We ran LAK + Boltzmann transport with a constant mean free path on YRhGe [Pnma, #62] (structure optimized with r2SCAN, axes chosen so that c > a > b) (remark: the same calculation in r2SCAN missed its lab check) and found that its ordinary weak-field Hall coefficient at 295 K (negative if electron-like) (field along a) is 3.08 ×10⁻¹⁰ m³/C, its ordinary weak-field Hall coefficient at 295 K (negative if electron-like) (field along b) is 2.46 ×10⁻¹⁰ m³/C, its ordinary weak-field Hall coefficient at 295 K (negative if electron-like) (field along c) is -4.50 ×10⁻¹⁰ m³/C and its ordinary weak-field Hall coefficient at 295 K (negative if electron-like) (averaged over directions) is 0.347 ×10⁻¹⁰ m³/C.
We ran PBEsol + Boltzmann transport with a constant mean free path on LuNiGe [Pnma, #62] (structure optimized with r2SCAN, axes chosen so that c > a > b) (remark: the same calculation in r2SCAN missed its lab check; so anisotropic that a polycrystal's value can lie far from the mean) and found that its ordinary weak-field Hall coefficient at 295 K (negative if electron-like) (field along a) is 3.72 ×10⁻¹⁰ m³/C, its ordinary weak-field Hall coefficient at 295 K (negative if electron-like) (field along b) is 1.20 ×10⁻¹⁰ m³/C, its ordinary weak-field Hall coefficient at 295 K (negative if electron-like) (field along c) is 2.22 ×10⁻¹⁰ m³/C and its ordinary weak-field Hall coefficient at 295 K (negative if electron-like) (averaged over directions) is 2.38 ×10⁻¹⁰ m³/C.
When RbAu3Ga2 [Pnma, #62] (crystal structure from r²SCAN, cell edges b, c, a in order of increasing length) is calculated with HSE06 + Boltzmann transport with a constant mean free path (remark: the same calculation in r2SCAN missed its lab check; so anisotropic that a polycrystal's value can lie far from the mean), the ordinary weak-field Hall coefficient at 295 K (negative if electron-like) (field along a) is -14.1 ×10⁻¹⁰ m³/C, the ordinary weak-field Hall coefficient at 295 K (negative if electron-like) (field along b) is 21.6 ×10⁻¹⁰ m³/C, the ordinary weak-field Hall coefficient at 295 K (negative if electron-like) (field along c) is 6.13 ×10⁻¹⁰ m³/C and the ordinary weak-field Hall coefficient at 295 K (negative if electron-like) (averaged over directions) is 4.54 ×10⁻¹⁰ m³/C.
We ran r2SCAN + Boltzmann transport with a constant mean free path on hcp Mg [P63/mmc] (r2SCAN structure) (remark: this method missed its lab check; a component's sign depends on the scattering that is assumed; the bands' parts of the mean Hall coefficient nearly cancel, so unequal scattering could change even its sign) and found that its ordinary weak-field Hall coefficient at 295 K (negative if electron-like) (field along a) is -0.169 ×10⁻¹⁰ m³/C, its ordinary weak-field Hall coefficient at 295 K (negative if electron-like) (field along c) is 0.099 ×10⁻¹⁰ m³/C and its ordinary weak-field Hall coefficient at 295 K (negative if electron-like) (averaged over directions) is -0.079 ×10⁻¹⁰ m³/C.
When TaIr [Pmma, #51] (crystal structure from r²SCAN, cell edges b, c, a in order of increasing length) is calculated with LAK + Boltzmann transport with a constant relaxation time (remark: the same calculation in r2SCAN missed its lab check on Hall coefficients for a constant mean free path; a component's sign depends on the scattering that is assumed), the ordinary weak-field Hall coefficient at 295 K (negative if electron-like) (field along a) is 0.703 ×10⁻¹⁰ m³/C, the ordinary weak-field Hall coefficient at 295 K (negative if electron-like) (field along b) is 1.07 ×10⁻¹⁰ m³/C, the ordinary weak-field Hall coefficient at 295 K (negative if electron-like) (field along c) is 0.726 ×10⁻¹⁰ m³/C and the ordinary weak-field Hall coefficient at 295 K (negative if electron-like) (averaged over directions) is 0.833 ×10⁻¹⁰ m³/C.
We ran PBEsol + Boltzmann transport with a constant relaxation time on vasilite (Pd16S7) (crystal structure from r2SCAN) (remark: the same calculation in r2SCAN missed its lab check on Hall coefficients for a constant mean free path) and found that its ordinary weak-field Hall coefficient at 295 K (negative if electron-like) is 14.7 ×10⁻¹⁰ m³/C.
We ran LAK + Boltzmann transport with a constant mean free path on IrPdB [Fdd2, #43] (at the r2SCAN equilibrium geometry, lattice constants ordered c < a < b) (remark: the same calculation in r2SCAN missed its lab check) and found that its ordinary weak-field Hall coefficient at 295 K (negative if electron-like) (field along a) is -4.87 ×10⁻¹⁰ m³/C, its ordinary weak-field Hall coefficient at 295 K (negative if electron-like) (field along b) is -0.953 ×10⁻¹⁰ m³/C, its ordinary weak-field Hall coefficient at 295 K (negative if electron-like) (field along c) is 1.13 ×10⁻¹⁰ m³/C and its ordinary weak-field Hall coefficient at 295 K (negative if electron-like) (averaged over directions) is -1.57 ×10⁻¹⁰ m³/C.
When Pd3Bi2S2 [C2/m] (r2SCAN structure, axes c < b < a) is calculated with r2SCAN + Boltzmann transport with a constant relaxation time (remark: this method missed its lab check on Hall coefficients for a constant mean free path; so anisotropic that a polycrystal's value can lie far from the mean), the ordinary weak-field Hall coefficient at 295 K (negative if electron-like) (averaged over directions) is 4.23 ×10⁻¹⁰ m³/C.